{"compound": "2H-AlN", "system": "Be_{Al}–Be_{Al} pair, charge -1, spin 1/2, about Cs symmetry, nucleus: N with 4 Al at 1.88 to 1.91 Å, 2.89 Å from the atom with the most spin, mean of 2 alike", "method": "r2SCAN on HSE06 geometries", "quadrupolar coupling constant C_Q for nitrogen-14 [MHz]": 0.13, "Voronoi atomic spin population ρ [electrons]": 0.034}
{"compound": "hexagonal GaN", "system": "Al_{Ga}–Mn_{Ga} pair, charge 0, spin 2, about Cs symmetry, nucleus: N with 1 Al at 1.87 Å, 2 Ga at 1.94 Å and 1 Mn at 2.02 Å, 2.02 Å from the atom with the most spin", "method": "r2SCAN on HSE06 geometries", "quadrupolar coupling constant C_Q for nitrogen-14 [MHz]": -1.36, "Voronoi atomic spin population ρ [electrons]": 0.076}
{"compound": "h-BN", "space_group": "P63/mmc", "system": "C on B's site next to C on N's site, at the measured lattice, charge +1, spin 1/2, about C2v symmetry, nucleus: N with 3 B at 1.43 to 1.46 Å, 4.28 Å from the atom with the most spin", "method": "r2SCAN on HSE06 geometries", "quadrupolar coupling constant C_Q for nitrogen-14 [MHz]": 0.29, "Voronoi atomic spin population ρ [electrons]": 0.028}